Calculated properties

* a-Se0.65As0.27Si0.08: DFT (r2SCAN) (remark: a learned potential made the glass) ε(0) 8.89